First-principles data

tetragonal ZrO<sub>2</sub> in P42/nmc with Gd at 6.25% and Si at 3.12% of the cation sites and O vacancies at 1.56% of the O sites for charge neutrality (stress-free, one quasi-random Zr29Gd2SiO63 cell) was studied in DFT-r2SCAN (remark: not checked against measurements), where its shortest edge length of the pseudo-cubic unit cell equals 5.114 Å, its pseudocubic lattice parameter b<sub>pc</sub>, with a<sub>pc</sub> ≤ b<sub>pc</sub> ≤ c<sub>pc</sub> equals 5.114 Å and its long-axis lattice parameter of the pseudocubic cell equals 5.197 Å.

Within DFT-PBEsol, tetragonal (P42/nmc) ZrO2 with Si on 9.38% of the cation sites (stress-free, one quasi-random Zr29Si3O64 cell) (remark: not checked against measurements) is found to have a shortest edge length of the pseudo-cubic unit cell of 5.034 Å, a pseudocubic lattice parameter b<sub>pc</sub>, with a<sub>pc</sub> ≤ b<sub>pc</sub> ≤ c<sub>pc</sub> of 5.041 Å and a long-axis lattice parameter of the pseudocubic cell of 5.213 Å.

Within DFT-PBEsol, HfO<sub>2</sub> with the monoclinic P21/c structure, Ni acceptors on 9.38% of the cation sublattice, O-site vacancies (4.69%) providing charge compensation (stress-free, one quasi-random Hf29Ni3O61 cell) (remark: not checked against measurements) is found to have a shortest edge length of the pseudo-cubic unit cell of 5.106 Å, a pseudocubic lattice parameter b<sub>pc</sub>, with a<sub>pc</sub> ≤ b<sub>pc</sub> ≤ c<sub>pc</sub> of 5.135 Å and a long-axis lattice parameter of the pseudocubic cell of 5.278 Å.

ZrO<sub>2</sub>:Al,Gd (P21/c monoclinic), Al on 6.25% and Gd on 6.25% of cation sites, compensating vacancies on 3.12% of O sites (stress-free, one quasi-random Zr28Al2Gd2O62 cell) was studied in DFT-PBEsol (remark: not checked against measurements), where its shortest edge length of the pseudo-cubic unit cell equals 5.136 Å, its pseudocubic lattice parameter b<sub>pc</sub>, with a<sub>pc</sub> ≤ b<sub>pc</sub> ≤ c<sub>pc</sub> equals 5.192 Å and its long-axis lattice parameter of the pseudocubic cell equals 5.311 Å.

monoclinic Hf<sub>0.5</sub>Zr<sub>0.5</sub>O<sub>2</sub>, space group P21/c, with Ce substituted on 6.25% of the cation sublattice (clamped to the polar phase's (001) plane at 0% biaxial strain, in its own lowest orientation, one quasi-random Hf15Zr15Ce2O64 cell) was studied in r²SCAN+rVV10 (remark: not checked against measurements), where its shortest edge length of the pseudo-cubic unit cell equals 5.067 Å, its pseudocubic lattice parameter b<sub>pc</sub>, with a<sub>pc</sub> ≤ b<sub>pc</sub> ≤ c<sub>pc</sub> equals 5.270 Å and its long-axis lattice parameter of the pseudocubic cell equals 5.282 Å.

Within r²SCAN+rVV10, Ge-alloyed polar Pca2₁ ZrO<sub>2</sub> with Ge on 6.25% of cation sites (clamped to the polar phase's (111) plane at -2% biaxial strain, in its own lowest orientation, one quasi-random Zr30Ge2O64 cell) (remark: not checked against measurements) is found to have a shortest edge length of the pseudo-cubic unit cell of 5.010 Å, a pseudocubic lattice parameter b<sub>pc</sub>, with a<sub>pc</sub> ≤ b<sub>pc</sub> ≤ c<sub>pc</sub> of 5.032 Å and a long-axis lattice parameter of the pseudocubic cell of 5.265 Å.

Within r²SCAN+rVV10, tetragonal (P42/nmc) Hf0.5Zr0.5O2 with Ba on 6.25% of the cation sites and compensating vacancies on 3.12% of the O sites (stress-free, one quasi-random Hf15Zr15Ba2O62 cell) (remark: not checked against measurements; the tetragonal cell is distorted, and is tetragonal only on average) is found to have a shortest edge length of the pseudo-cubic unit cell of 5.116 Å, a pseudocubic lattice parameter b<sub>pc</sub>, with a<sub>pc</sub> ≤ b<sub>pc</sub> ≤ c<sub>pc</sub> of 5.137 Å and a long-axis lattice parameter of the pseudocubic cell of 5.197 Å.

Within r²SCAN+rVV10, t-ZrO<sub>2</sub>:Ca (P42/nmc) with 3.12% Ca on the cation sublattice and 1.56% charge-compensating V_O on the O sublattice (clamped to the polar phase's (111) plane at -3% biaxial strain, in its own lowest orientation, one quasi-random Zr31CaO63 cell) (remark: not checked against measurements; the tetragonal cell is distorted, and is tetragonal only on average) is found to have a shortest edge length of the pseudo-cubic unit cell of 5.114 Å, a pseudocubic lattice parameter b<sub>pc</sub>, with a<sub>pc</sub> ≤ b<sub>pc</sub> ≤ c<sub>pc</sub> of 5.139 Å and a long-axis lattice parameter of the pseudocubic cell of 5.259 Å.

Within DFT-r2SCAN, antipolar orthorhombic (Pbca) HfO2 with Si on 6.25% of the cation sites (clamped to the polar phase's (001) plane at +2% biaxial strain, in its own lowest orientation, one quasi-random Hf30Si2O64 cell) (remark: not checked against measurements) is found to have a shortest edge length of the pseudo-cubic unit cell of 4.920 Å, a pseudocubic lattice parameter b<sub>pc</sub>, with a<sub>pc</sub> ≤ b<sub>pc</sub> ≤ c<sub>pc</sub> of 5.097 Å and a long-axis lattice parameter of the pseudocubic cell of 5.404 Å.

Within r²SCAN+rVV10, ZrO<sub>2</sub> with the monoclinic P21/c structure, Nd acceptors on 6.25% of the cation sublattice, O-site vacancies (1.56%) providing charge compensation (clamped to the polar phase's (111) plane at 0% biaxial strain, in its own lowest orientation, one quasi-random Zr30Nd2O63 cell) (remark: not checked against measurements) is found to have a shortest edge length of the pseudo-cubic unit cell of 4.971 Å, a pseudocubic lattice parameter b<sub>pc</sub>, with a<sub>pc</sub> ≤ b<sub>pc</sub> ≤ c<sub>pc</sub> of 5.102 Å and a long-axis lattice parameter of the pseudocubic cell of 5.312 Å.

tetragonal (P42/nmc) ZrO2 with Nb on 12.5% of the cation sites and N on 6.25% of the anion sites (stress-free, one quasi-random Zr28Nb4O60N4 cell) was studied in DFT-HSE06 (remark: not checked against measurements; the tetragonal cell is distorted, and is tetragonal only on average), where its shortest edge length of the pseudo-cubic unit cell equals 5.071 Å, its pseudocubic lattice parameter b<sub>pc</sub>, with a<sub>pc</sub> ≤ b<sub>pc</sub> ≤ c<sub>pc</sub> equals 5.078 Å and its long-axis lattice parameter of the pseudocubic cell equals 5.222 Å.

Within DFT-r2SCAN, the tetragonal polymorph of HfO<sub>2</sub> (P42/nmc) with titanium replacing 6.25% of the host cations (clamped to the polar phase's (001) plane at -1% biaxial strain, in its own lowest orientation, one quasi-random Hf30Ti2O64 cell) (remark: not checked against measurements; the tetragonal cell is distorted, and is tetragonal only on average) is found to have a shortest edge length of the pseudo-cubic unit cell of 4.961 Å, a pseudocubic lattice parameter b<sub>pc</sub>, with a<sub>pc</sub> ≤ b<sub>pc</sub> ≤ c<sub>pc</sub> of 5.126 Å and a long-axis lattice parameter of the pseudocubic cell of 5.190 Å.

antipolar orthorhombic (Pbca) ZrO2 with Si on 12.5% of the cation sites, with the dopants clustered on neighbouring sites (stress-free, Zr28Si4O64 cell) was studied in r²SCAN+rVV10 (remark: not checked against measurements), where its shortest edge length of the pseudo-cubic unit cell equals 5.001 Å, its pseudocubic lattice parameter b<sub>pc</sub>, with a<sub>pc</sub> ≤ b<sub>pc</sub> ≤ c<sub>pc</sub> equals 5.047 Å and its long-axis lattice parameter of the pseudocubic cell equals 5.211 Å.

ZrO<sub>2</sub> in the tetragonal P42/nmc phase with 3.12% anion-site N substitution and compensating vacancies on 1.56% of the O sites (clamped to the polar phase's (001) plane at -2% biaxial strain, in its own lowest orientation, Zr32O61N2 cell) was studied in r²SCAN+rVV10 (remark: not checked against measurements), where its shortest edge length of the pseudo-cubic unit cell equals 4.963 Å, its pseudocubic lattice parameter b<sub>pc</sub>, with a<sub>pc</sub> ≤ b<sub>pc</sub> ≤ c<sub>pc</sub> equals 5.161 Å and its long-axis lattice parameter of the pseudocubic cell equals 5.201 Å.

Within DFT-r2SCAN, ZrO<sub>2</sub> in the tetragonal P42/nmc phase (clamped to the polar phase's (101) plane at -2% biaxial strain, in its own lowest orientation) (remark: not checked against measurements) is found to have a shortest edge length of the pseudo-cubic unit cell of 4.970 Å, a pseudocubic lattice parameter b<sub>pc</sub>, with a<sub>pc</sub> ≤ b<sub>pc</sub> ≤ c<sub>pc</sub> of 5.119 Å and a long-axis lattice parameter of the pseudocubic cell of 5.243 Å.

Within DFT-HSE06, P42/nmc-phase ZrO<sub>2</sub> with 12.5% Ce on the cation sublattice, dopants filling neighbouring cation planes one by one, the planes normal to the c axis of the polar phase (stress-free, Zr28Ce4O64 cell) (remark: not checked against measurements) is found to have a shortest edge length of the pseudo-cubic unit cell of 5.117 Å, a pseudocubic lattice parameter b<sub>pc</sub>, with a<sub>pc</sub> ≤ b<sub>pc</sub> ≤ c<sub>pc</sub> of 5.122 Å and a long-axis lattice parameter of the pseudocubic cell of 5.236 Å.